DFT results

Formula, Theory, Shortest adsorbate-to-substrate C–Al bond distance [Å], Shortest adsorbate-to-substrate O–Al bond distance [Å], Internal C-H bond length of the adsorbate [Å], Internal C-O bond length of the adsorbate [Å]
HCHO adsorbed on Al-terminated D023-ZrAl3(110), rev-vdW-DF2, 2.03, 1.73, 1.11, 1.43